Calculated properties

Calculations on indium on the hafnium site near the interface of a-HfO2 on a-InGaZn4O7 (z = 1.1 Å into a-HfO2 (z = 0 at interface 2), bonding neighbors: 6 O) with HISS (remark: one site in one model; involves a charge at which the stack's own anions bond to each other; not converged with the cell's size; the same calculation in HSE06 missed its lab check) yield a (+1/-1) charge transition level above the a-InGaZn4O7 VBM of 1.82 eV.